{"formula": "V5MnFe4", "sg": "P4/mmm, No. 123", "xc": "PBEsol", "lowest zone-center optical phonon frequency (negative if imaginary) [cm^-1]": 73.28}
{"formula": "Ge4SSe2Te", "sg": "P4mm, No. 99", "xc": "PBEsol", "lowest zone-center optical phonon frequency (negative if imaginary) [cm^-1]": -104.8}
{"formula": "B3P2As", "sg": "Pmm2", "case": "at 4 GPa", "xc": "PBEsol", "lowest zone-center optical phonon frequency (negative if imaginary) [cm^-1]": 145.9}
{"formula": "CrCo2", "sg": "Cmcm, No. 63", "xc": "HSE06", "lowest zone-center optical phonon frequency (negative if imaginary) [cm^-1]": 146.0}